Calculated properties

DD-PBE0 gives AgScBaTe2Se in Cmcm a computed VBM–CBM gap of 1.15 eV.